Calculated properties

Crystal & Symmetry & Case & Theory & Average volume per atom [A^3/atom] \\
\hline
Pb$_3$SnTi$_2$O$_9$ & Pmm2, #25 & - & GGA-PBEsol & 13.0 \\
CaCoNiSb$_2$ & I$\bar{4}$m2, #119 & - & AM05 & 19.8 \\
PtCoGeSi & Pmn2$_1$, #31 & - & GGA-PBE & 14.4 \\
Sc$_2$AlN$_3$ & P$\bar{3}$m1, #164 & - & GGA-PBE & 10.5 \\
PbGeSi$_{14}$ & P$\bar{4}$2m, #111 & - & GFN1-xTB (tight binding) & 23.1 \\
AuScH4 & Cmmm & - & PBE+D3(BJ) & 9.2 \\
Ni3Si & Pm-3m & - & GGA-PBE & 10.8 \\
CoAgAl & P3m1, #156 & +0.8% biaxial strain in the (0001) plane & GGA-PBE & 14.7 \\
TaReS$_2$Te$_2$ & P3m1, #156 & +0.75% biaxial strain in the (0001) plane & PBE+D3(BJ) & 21.0 \\
Ge$_5$Si$_3$ & P3m1, #156 & - & Tersoff (force field) & 21.6 \\
As$_4$SeO & Pc, #7 & at 1 GPa & rev-vdW-DF2 & 19.8 \\
PbAl$_2$HfO$_6$ & R32, #155 & - & GGA-PBEsol & 10.4 \\